DFT results

When gaseous BCl2(NHMe)⁺ (doublet, cation of: dichloro(methylamino)borane) is calculated with ωB97X-D3(BJ), the distance from central B to ligand Cl is 1.704 Å, the d(B–N) is 1.522 Å, the bond angle ∠(Cl–B–Cl) is 127 deg, the smallest Cl–B–N bond angle is 115 deg and the largest chlorine–boron–nitrogen bond angle is 118 deg.
We ran rev-vdW-DF2 on adsorbed SiI₃OCH(CH₂N(CH₃)₂)(CH₃) on the Ni/Si-terminated (111) surface of NiSi (remark: this method missed its lab check on binding energies) and found that its ΔG_ads (harmonic approximation, 200 °C, 10 Pa) is -0.16 eV, its ΔG_ads (harmonic approximation, 300 °C, 10 Pa) is 0.16 eV and its ΔG_ads (harmonic approximation, 400 °C, 10 Pa) is 0.48 eV.